First-principles data

r²SCAN gives Mn5B3 (space group I4/mcm) an ε_1 at 633 nm of 1.1 and an Im(ε) at 633 nm of 27.

r²SCAN predicts that NiH (space group Fm-3m) has an ε_1 at 633 nm of -4.8 and an Im(ε) at 633 nm of 10.

r²SCAN gives Mg5Ag4 (space group I4/mmm) an ε_1 at 633 nm of -11 and an Im(ε) at 633 nm of 18.

r²SCAN gives CaBi2NbO8 (space group Cmmm) an ε_1 at 633 nm of 5.3 and an Im(ε) at 633 nm of 0.44.

r²SCAN gives Hg2ZnO3 (space group Cmc2_1) an ε_1 at 633 nm of 4.6 and an Im(ε) at 633 nm of 3.1.

r²SCAN predicts that MgMoRu2 (space group Fm-3m) has an ε_1 at 633 nm of 25 and an Im(ε) at 633 nm of 51.

r²SCAN predicts that Sr2Au5Sn2 (space group C2/m) has an ε_1 at 633 nm of -7.1 and an Im(ε) at 633 nm of 17.

r²SCAN predicts that LaMgAu2Ga (space group I-4m2) has an ε_1 at 633 nm of -7.3 and an Im(ε) at 633 nm of 13.

r²SCAN gives Pd4AuB (space group C2/c) an ε_1 at 633 nm of -6.8 and an Im(ε) at 633 nm of 18.

r²SCAN gives NiCu2Al3 (space group P4/mmm) an ε_1 at 633 nm of -7.9 and an Im(ε) at 633 nm of 30.

r²SCAN predicts that Sc2Mg3Cu4 (space group P-3m1) has an ε_1 at 633 nm of -8.0 and an Im(ε) at 633 nm of 11.

r²SCAN gives NiCu6Au (space group P4/mmm) an ε_1 at 633 nm of -13 and an Im(ε) at 633 nm of 15.

r2SCAN+rVV10 predicts that CaLa4Y3Se8 (space group R-3m) has an ε_1 at 633 nm of -1.4 and an Im(ε) at 633 nm of 3.1.

r²SCAN gives ErNi2B2C (space group I4/mmm) an ε_1 at 633 nm of 1.4 and an Im(ε) at 633 nm of 18.

r2SCAN+rVV10 gives Y4Bi3P (space group Cmmm) an ε_1 at 633 nm of 7.6 and an Im(ε) at 633 nm of 11.

r²SCAN gives TaSi (space group P2_13) an ε_1 at 633 nm of 5.4 and an Im(ε) at 633 nm of 20.

r²SCAN gives Ca2Ru2Ge2C (space group C2/m) an ε_1 at 633 nm of 6.3 and an Im(ε) at 633 nm of 13.

r²SCAN gives Ti2RhZn (space group P4/mmm) an ε_1 at 633 nm of -5.8 and an Im(ε) at 633 nm of 21.

r²SCAN gives La2Cu3GaSn4 (space group P-4m2) an ε_1 at 633 nm of -1.9 and an Im(ε) at 633 nm of 24.

r²SCAN predicts that BaPt2Ga2 (space group P4/nmm) has an ε_1 at 633 nm of -10 and an Im(ε) at 633 nm of 15.

r²SCAN gives Fe3Ga2 (space group R-3m) an ε_1 at 633 nm of -4.0 and an Im(ε) at 633 nm of 24.

r²SCAN gives Nb2V3Mo6 (space group C2/m) an ε_1 at 633 nm of -3.3 and an Im(ε) at 633 nm of 29.

r²SCAN predicts that LaIn (space group P4/mmm) has an ε_1 at 633 nm of -4.0 and an Im(ε) at 633 nm of 24.

r²SCAN gives TaV2Mn3 (space group P4/mmm) an ε_1 at 633 nm of 5.5 and an Im(ε) at 633 nm of 26.